Task: estimate the SevenNet-0 (machine-learned potential) result for the (100) surface of SrCu2O3 (space group Cmmm) (3.9 Å film).
Answer: surface energy 0.80 J/m²

Task: estimate the revPBE result for the (1 1 0) face of Cu (copper) (3.8 Å film).
Answer: surface energy 1.77 J/m²
In experiments on Cu (fcc, Fm-3m), the mean surface energy is 1.7 J/m².

Q: What does PET-OMAD-S (machine-learned potential) give for TaNbSb<sub>2</sub>(0 1 0) surface (space group No. 44) (7.4 Å film)?
A: The surface energy is 1.80 J/m².

Q: What does PET-OMAD-S (machine-learned potential) give for CuPt-ordered Ga<sub>2</sub>AsSb(11-20) surface (space group No. 160) (4.2 Å film)?
A: The surface energy is 0.47 J/m².

Q: What does r2SCAN meta-GGA give for Fe2P-type Pt<sub>2</sub>Ge(10-10) surface (space group No. 189) (17.8 Å film) (remark: doubtful: it includes the strain energy of another functional's geometry)?
A: The surface energy is 1.44 J/m².

Q: What does rigid-ion Morse (force field) give for MgZn<sub>4</sub>O<sub>5</sub>(1 0 0) surface (space group No. 12) (8.7 Å film)?
A: The surface energy is 2.73 J/m².

Q: What does PBE+D3(BJ) give for the (10-10) surface of MgZnO2 (space group R-3m) (3.5 Å film) (remark: doubtful: it includes the strain energy of another functional's geometry)?
A: The surface energy is 1.81 J/m².

Q: What does DFT-LDA give for Fe<sub>3</sub>Sn(1 1 0) surface (space group No. 225) (8.4 Å film) (remark: doubtful: it includes the strain energy of another functional's geometry)?
A: The surface energy is 1.99 J/m².

Task: estimate the DFT (PBE) result for InAlPSb(11-20) surface (space group No. 156) (6.4 Å film).
Answer: surface energy 0.32 J/m²

Q: What does DFT-LDA give for GaAlP<sub>2</sub>(11-20) surface (space group No. 156) (9.6 Å film)?
A: The surface energy is 0.95 J/m².

Q: What does DFT (PBE) give for CaGa<sub>2</sub>As<sub>2</sub>(11-20) surface (space group No. 166) (8.1 Å film)?
A: The surface energy is 0.68 J/m².

Q: What does DFT-LDA give for pyrite-type zinc disulfide(0 0 1) surface (12.0 Å film) (remark: doubtful: it includes the strain energy of another functional's geometry)?
A: The surface energy is 0.48 J/m².

Task: estimate the r2SCAN meta-GGA result for In<sub>2</sub>Al<sub>2</sub>S<sub>5</sub>O(1 0 0) surface (space group No. 5) (4.5 Å film).
Answer: surface energy 0.55 J/m²

Task: estimate the DFT-LDA result for the (110) surface of GeSe2 (space group I-42d) (8.6 Å film) (remark: doubtful: it includes the strain energy of another functional's geometry).
Answer: surface energy 0.64 J/m²

Q: What does DFT-LDA give for HFeSe<sub>2</sub>(0 1 0) surface (space group No. 58) (8.9 Å film) (remark: doubtful: it includes the strain energy of another functional's geometry)?
A: The surface energy is 0.86 J/m².

Task: estimate the DFT (PBEsol) result for ilmenite-type LN(0001) surface (space group No. 148) (18.5 Å film) (remark: doubtful: it includes the strain energy of another functional's geometry).
Answer: surface energy 0.31 J/m²

Task: estimate the MACE-MPA-0 (machine-learned potential) result for Pb<sub>3</sub>S<sub>2</sub>Se(0 0 1) surface (space group No. 71) (19.0 Å film).
Answer: surface energy 0.30 J/m²

Task: estimate the MACE-MPA-0 (machine-learned potential) result for TaW<sub>2</sub>Mo<sub>3</sub>(0 1 0) surface (space group No. 35) (6.7 Å film).
Answer: surface energy 2.94 J/m²

Q: What does SCAN give for the (11-20) ordered In0.25Ga0.25Al0.5P surface (space group P3m1, trigonal) (film 9.8 angstroms in thickness) (remark: doubtful: it includes the strain energy of another functional's geometry)?
A: The surface energy is 0.79 J/m².

Q: What does SevenNet-l3i5 (machine-learned potential) give for LiIr(11-20) surface (space group No. 187) (4.0 Å film)?
A: The surface energy is 2.18 J/m².

Task: estimate the DFT (PBE) result for NbTi(1 0 0) surface (space group No. 65) (4.8 Å film) (remark: doubtful: it includes the strain energy of another functional's geometry).
Answer: surface energy 1.88 J/m²

Q: What does DFT (PBEsol) give for rutile germanium oxide(0 0 1) surface (5.8 Å film) (remark: doubtful: it includes the strain energy of another functional's geometry)?
A: The surface energy is 1.46 J/m².

Task: estimate the DFT (PBE) result for Al<sub>2</sub>CS(11-20) surface (space group No. 156) (3.5 Å film).
Answer: surface energy 0.90 J/m²

Task: estimate the r2SCAN meta-GGA result for CdSnSb<sub>2</sub>(11-20) surface (space group No. 160) (9.3 Å film) (remark: doubtful: it includes the strain energy of another functional's geometry).
Answer: surface energy 0.38 J/m²